First-principles data

amorphous phase of In-Ga-Zn-O with 3:2:1 cation stoichiometry, O atom (bonded to 2 In and 1 Ga; 2.70 Å from the defect) at interstitial H (charge -1; as a hydroxyl; nearest metals In at 2.5 Å, In at 2.6 Å, Ga at 2.6 Å, In at 2.6 Å and In at 2.8 Å) by HSE06 on r2SCAN geometries (remark: such values missed their lab check; a learned potential made the glass; it may ionize in a larger cell; metals trap two of the electrons, and in HSE06 such forms are almost never as stable as charge +1) → quadrupole coupling C_Q of ¹⁷O 3.53 MHz
amorphous phase of In-Ga-Zn-O with 2:1:3 cation stoichiometry, Zn atom (neighbours O at 1.88, 2.00 and 2.08 Å; H at 1.62 Å; nearest metal In at 2.82 Å; 1.62 Å from the defect) at interstitial H (charge -1; as H on metal; nearest metals Zn at 1.6 Å, In at 1.9 Å, Zn at 2.4 Å, Zn at 2.5 Å and Ga at 2.9 Å) by DFT-r2SCAN (remark: not checked against measurements; a learned potential made the glass; usually not the lowest form at this charge; without the cell's charged background, about 0.2 eV higher per unit of positive charge; with the core hole its sign may differ) → initial-state Zn 1s binding-energy shift (relative to its element's mean in the defect-free film) 0.78 eV, initial-state Zn 1s binding-energy shift (relative to the same atom without the defect) 0.50 eV